DFT results

KLi$_4$Rb$_3$Te$_4$ (space group I4mm), biaxial ε$_∥$ = -1.5%, (001) plane; HSE06 hybrid DFT; computed minimum direct band gap: 3.140 eV; strain energy: 1.639 meV/atom; mean biaxial stress (tension positive): -0.557 GPa
K<sub>2</sub>TaNbO<sub>6</sub> (space group Cm); DFT (PBEsol); computed minimum direct band gap: 2.289 eV